With r²SCAN, we obtain for the beryllium scandium aluminum selenide BeScAlSe4 (space group I-4, #82) (lattice fixed to that of BeGaAlSe4) a total (electronic + ionic) dielectric constant of 9. With BEEF-vdW, we obtain for intermetallic Fe2SnPb (space group Imm2, #44) a net spin moment of 1.1 Bohr magnetons per atom. With LDA, we obtain for Ti3Ir2CuGa2Al (space group Amm2) (remark: doubtful: it includes the strain energy of another functional's geometry) a ΔEf of -0.7 eV per atom. With LDA, we obtain for Mg2CdZnSe4 (space group P-4m2) a harmonic average of the effective mass of holes over crystal directions of 0.311 m_e. Calculations on Br1 I1 Rb1 (space group C2/m, #12) with MACE-MPA-0 (machine-learned potential) yield a Hill-averaged shear modulus GH of 3.51 GPa, an E_Hill of 9.11 GPa, a highest Γ-point phonon frequency of the simulation cell of 187.6 cm⁻¹, a polycrystalline Poisson's ratio ν (Hill average) of 0.299, a longitudinal wave speed cL in a polycrystal of 1.933 km s⁻¹ and a vt (polycrystal) of 1.035 km s⁻¹. With r²SCAN, we obtain for the barium hafnium vanadium oxide BaHfV2O8 (space group P-3m1, #164) (biaxial ε∥ = +1%, (10-10) plane) a lowest q = 0 optical phonon frequency ν_opt (minus sign if imaginary) of 21.51 cm⁻¹, an orientationally averaged electronic relative permittivity εr,∞ of 3.593 and a static refractive index n(0) averaged over directions of 1.896. With r²SCAN, we obtain for MgCdZn2Te3S (space group Cm) a calculated density of 4.934 g/cm^3, a mean NN distance of 2.551 Å, a unit-cell edge length a of 14.28 Å, a unit cell dimension b of 4.316 Å, a lattice parameter c of 7.576 Å and an angle between the a and c axes of the conventional cell of 100.3 °. Calculations on the lead zinc tin sulfide Pb2ZnSn2S5 (space group R-3m, #166) (lattice fixed to that of Pb2CdSn2S5) with HSE06 yield a calculated band gap of 0.4 eV. Calculations on intermetallic Ca2AuCu (space group Fm-3m, #225) with SevenNet-l3i5 (machine-learned potential) (remark: without LO-TO splitting) yield a highest-frequency Γ mode without LO–TO splitting of 188 cm⁻¹. Calculations on intermetallic W4Nb3Mo (space group Cm, #8) (biaxial ε∥ = +1.5%, (001) plane) with LDA yield a volume of 16 Å3/atom. With PBEsol, we obtain for the yttrium rhodium nickel boride YRh2NiB (space group P4/mmm, #123) (-1% strain applied along the [100] axis) a volume of 14 Å3/atom. With mBEEF, we obtain for the cesium palladium sulfide Cs2PdS2 (space group Immm, #71) a calculated band gap of 1.6 eV. With HSE06, we obtain for intermetallic SrHg2Ga2 (space group I4/mmm, #139) a ΔEf of -0.4 eV per atom. Calculations on SrNi2Sb2 (space group P-3m1) with PBEsol yield a volume of 23 Å3/atom. With PBEsol, we obtain for Hf6 N2 O1 (space group P-31m, #162) a ΔEf of -1.5 eV per atom. With MS-PBEl, we obtain for Co1 Ir3 Sb4 Te4 (space group R3, #146) a volume of 21 Å3/atom.